VOBr2 (Immm), no spin by MVS -> calculated band gap 0.00 eV
CuSiF6 (P-1), with the lattice vectors of CuGeF6 by PBEsol -> magnetic moment per atom 0.12 μB/atom